Calculated properties

According to PBEsol, TiGa7 [Fm-3m] has a bulk modulus of 80 GPa.
At the PET-OMat-S (machine-learned potential) level, Zr2AuIn3 [R-3m] shows a bulk modulus of 100 GPa.
According to AM05, KAlTe2 [P4_2/m] has a calculated minimum direct band gap of 2.469 eV.
At the PBEsol level, MnFe5CoGe [P2/m] shows a V/N of 11.1 Å^3/atom.